Simulation summary

* B1 GaN: PBEsol computed bandgap energy 0.53 eV; vs measured: GaN (hexagonal, P63mc): band gap = 3.5 eV (0 K)
* monoclinic Hf3ZrSe8 [C2/m], (100)-plane biaxial strain: +1%: r2SCAN+D3(BJ) d_max from Hf to its first coordination shell 2.673 Å, (100) out-of-plane strain -0.451 %
* tetragonal MnCoSn4 [I422], (110)-plane biaxial strain: +1.5%: MACE-MPA-0 (machine-learned potential) volume per atom 19.9 Å³ per atom
* hexagonal delafossite CuScO2: GLLB-SC computed bandgap energy 4.48 eV; vs measured: CuScO2 (phase not stated): optical gap = 3.3 eV
* trigonal GaBAsSb [P3m1]: PBEsol (remark: without LO-TO splitting) maximum zone-center phonon frequency (no LO-TO splitting) 713 1/cm
* hexagonal SbTaBi2F2 [P-6m2]: optB88-vdW computed bandgap energy 0.00 eV
* trigonal TiSnS4 [P-3m1]: optB88-vdW volume per atom 21.4 Å³ per atom
* tetragonal Ag2ZnPbS4 [I-42m]: SevenNet-l3i5 (machine-learned potential) volume per atom 24.2 Å³ per atom
* trigonal InAlN2 [P3m1], (0001)-plane biaxial strain: -1%: PBEsol total energy per atom referenced to zero strain 2.732 meV atom⁻¹, mean in-plane stress (negative in compression) -3.283 GPa
* Na3LiS4 [P-3m1], -2.4% biaxial strain in the (0001) plane: LDA a 4.191 Å, c 9.689 Å, ρ_calc 2.301 g/cm³, average nearest-neighbor distance 2.441 Å, shortest Na nearest-neighbour distance 2.648 Å, d_max from Na to its first coordination shell 2.817 Å
* trigonal Sc2YN3 [P-3m1]: PET-OMat-S (machine-learned potential) ΔHf -1.86 eV atom⁻¹
* cubic LiCoSc2 [Fm-3m], lattice fixed to that of LiRhSc2: r2SCAN density of states N(E) averaged over approximately EF ± 0.2 eV 0.684 states/eV per atom, ⟨vF⟩ 3.547 10⁵ m/s, spin polarisation in the vicinity of the Fermi level -3.76 %, largest local magnetic moment (spin contribution) 1.111 μ_B